Formula & Symmetry & System & Method & Remark & Surface energy γ [J/m^2] \\
\hline
Sr2Ag & C2/m & (001) surface, 15.0 Å film & BEEF-vdW & doubtful: it includes the strain energy of another functional's geometry & 0.48 \\
MgTiIrGa & F-43m & (110) surface, 15.3 Å film & MACE-MPA-0+D3(BJ) (machine-learned potential) & - & 2.08 \\
B4P2AsSb & Cm & (010) surface, 8.4 Å film & PET-MAD-S 1.6 (machine-learned potential) & - & 1.58 \\
hexagonal Fe$_{3}$Al$_{2}$Ge & P6$_{3}$/mmc & (10$\bar{1}$0) surface plane, film 4.2 angstroms in thickness & HSEsol & doubtful: it includes the strain energy of another functional's geometry & 1.69 \\
tetragonal SrPdTe & I4$_{1}$md & (110) surface plane, film 4.7 angstroms in thickness & HSE & - & 0.51 \\
orthorhombic Ru$_{2}$AgCu$_{3}$ & Amm2 & (110) surface plane, film 4.4 angstroms in thickness & HSE & doubtful: it includes the strain energy of another functional's geometry & 1.09 \\
BeCd3S4 & I-42m & (100) surface, 14.0 Å film & HSE & - & 1.07 \\
tetragonal NbPd$_{2}$ & I4/mmm & (110) surface plane, film 7.1 angstroms in thickness & GGA-PBEsol & - & 1.93 \\
rhombohedral Ca$_{3}$La$_{2}$ & R$\bar{3}$m & (11$\bar{2}$0) surface plane, film 3.7 angstroms in thickness & HSE & doubtful: it includes the strain energy of another functional's geometry & 0.70 \\
SrIrCoB2 & I-4m2 & (100) surface, 5.6 Å film & BEEF-vdW & doubtful: it includes the strain energy of another functional's geometry & 1.90 \\
monoclinic CaHOAt & C2/m & (010) surface plane, film 10.4 angstroms in thickness & r²SCAN & - & 0.34 \\
tetragonal Ga$_{2}$AlNP$_{2}$ & I$\bar{4}$m2 & (100) surface plane, film 3.6 angstroms in thickness & r2SCAN+D3(BJ) & - & 0.84 \\
tetragonal Zr$_{4}$AuAs & P4/mcc & (101) surface plane, film 4.2 angstroms in thickness & HSE & doubtful: it includes the strain energy of another functional's geometry & 1.60 \\
orthorhombic Nb$_{3}$MoRu & Cmcm & (001) surface plane, film 9.0 angstroms in thickness & r2SCAN+SOC & doubtful: it includes the strain energy of another functional's geometry & 2.68 \\
trigonal Fe$_{7}$GaAl$_{4}$ & P$\bar{3}$m1 & (10$\bar{1}$0) surface plane, film 3.5 angstroms in thickness & HSE & doubtful: it includes the strain energy of another functional's geometry & 1.93 \\
rock-salt SrS & Fm-3m & (001) surface, 17.9 Å film & GGA-PBEsol & - & 0.44 \\
hexagonal Sc$_{3}$GaO & P6$_{3}$/mmc & (10$\bar{1}$0) surface plane, film 10.5 angstroms in thickness & HSEsol & doubtful: it includes the strain energy of another functional's geometry & 1.38 \\
orthorhombic RuNi$_{5}$Al$_{6}$ & Cmmm & (010) surface plane, film 12.3 angstroms in thickness & PET-OMat-S (machine-learned potential) & - & 1.59 \\
Ca2MoO5 & C2 & (100) surface, 4.3 Å film & GGA-PBEsol & - & 1.31 \\
hexagonal Zn$_{3}$SeTe$_{2}$ & P6$_{3}$mc & (10$\bar{1}$0) surface plane, film 7.2 angstroms in thickness & PET-OMat-S (machine-learned potential) & - & 0.20 \\
trigonal Ba$_{6}$NiCu & P$\bar{3}$1c & (11$\bar{2}$0) surface plane, film 7.6 angstroms in thickness & SG4 & doubtful: it includes the strain energy of another functional's geometry & 0.47 \\
monoclinic Ti$_{4}$Mo$_{3}$ & C2/m & (100) surface plane, film 9.5 angstroms in thickness & PET-OMat-S (machine-learned potential) & - & 2.36 \\
tetragonal Mn$_{2}$Ge & I4/mmm & (100) surface plane, film 8.8 angstroms in thickness & MACE-MPA-0 (machine-learned potential) & - & 1.50 \\
tetragonal CaZr$_{4}$Zn$_{5}$ & P4/mmm & (101) surface plane, film 13.2 angstroms in thickness & GGA-PBEsol & - & 1.73 \\
YCoAl2 & Cmcm & (001) surface, 10.5 Å film & SOGGA & doubtful: it includes the strain energy of another functional's geometry & 1.84 \\
monoclinic Pb$_{4}$S$_{3}$Se & P2$_{1}$/m & (010) surface plane, film 8.4 angstroms in thickness & DFT-LDA & doubtful: it includes the strain energy of another functional's geometry & 0.41 \\
tetragonal Sc$_{2}$MoO$_{6}$ & P4$_{2}$/mnm & (001) surface plane, film 18.5 angstroms in thickness & WC & doubtful: it includes the strain energy of another functional's geometry & 1.36 \\
orthorhombic Zr$_{2}$AuB$_{2}$ & Cmmm & (110) surface plane, film 6.1 angstroms in thickness & optB88-vdW & doubtful: it includes the strain energy of another functional's geometry & 2.66 \\
CaZnOS & P63mc & (11-20) surface, 3.7 Å film & SevenNet-l3i5 (machine-learned potential) & - & 0.61 \\
orthorhombic TlO$_{4}$Br & Pnma & (001) surface plane, film 11.4 angstroms in thickness & MS0 & doubtful: it includes the strain energy of another functional's geometry & 0.10 \\
tetragonal TiVCrMn & P4mm & (110) surface plane, film 8.2 angstroms in thickness & HSE & doubtful: it includes the strain energy of another functional's geometry & 2.98 \\
orthorhombic Ag$_{3}$AsS$_{4}$ & Pmn2$_{1}$ & (100) surface plane, film 11.6 angstroms in thickness & GGA-PBEsol & - & 0.32 \\